Calculated properties

clean monoclinic HfO₂(001) surface, O atom (bonded to O and 2 Hf of the surface) of adsorbed atomic O, coverage = 0.95/nm2; r2SCAN ΔSCF on r2SCAN+rVV10 geometries (remark: its lab check passed, but had no case like this; the surface is metastable, as it has a lower form; less sure, as electrons probably drifted into a level that the hole pulls down); O 1s binding energy (referenced to the vacuum level of the adsorbate-free surface, calibrated to one measured line) 537.83 eV; O 1s relative binding energy (substrate line set to zero) 1.78 eV; final-state contribution to the O 1s core-level shift relative to the substrate peak 0.31 eV
fluorinated w-ZnO(10-10), 11.9 F nm⁻², surface O atom (bonded to 3 Zn; 2.7 Å below the adsorbate-free surface's top heavy atom) beside intact adsorbed hexafluoroacetylacetone (enol), coverage = 0.75/nm2; PBEsol ΔSCF on r2SCAN+rVV10 geometries (remark: its lab check passed, but had no case like this; the surface is metastable, as it has a lower form; at best metastable, as a reacted form is lower; a bond of the surface opens); O 1s binding energy (referenced to the vacuum level of the adsorbate-free surface, calibrated to one measured line) 536.60 eV; O 1s relative binding energy (substrate line set to zero) -0.59 eV
bare (1-102) surface of α-Al₂O₃, O atom (bonded to H and C, and to Al of the surface) of intact adsorbed acetic acid, coverage = 0.82/nm2; PBEsol ΔSCF on r2SCAN+rVV10 geometries (remark: at best metastable, as a reacted form is lower); O 1s binding energy (referenced to the vacuum level of the adsorbate-free surface, calibrated to one measured line) 538.57 eV; O 1s relative binding energy (substrate line set to zero) 2.44 eV
amorphous SiO2 with 2.1 OSiMe3 and 2.1 OH per nm², O atom (in C2HF3O2; bonded to C, and to Si of the surface) of reacted CF3COOH (turned into C3H4F3O2 (with CH3 from the slab, on Si)), coverage 0.69 per nm²; PBEsol ΔSCF on r2SCAN+rVV10 geometries (remark: its lab check passed, but had no case like this; one small patch, and a learned potential made the glass; the surface is metastable, as it has a lower form; other products may be lower); O 1s binding energy (referenced to the vacuum level of the adsorbate-free surface, calibrated to one measured line) 537.09 eV; O 1s relative binding energy (substrate line set to zero) -0.46 eV